Computed values

* NaCdSb in Pnma: HSEsol mean atomic volume 26.2 A^3/atom
* PbV3O6(PO4) in P21/c: r2SCAN+U mean atomic volume 13.2 A^3/atom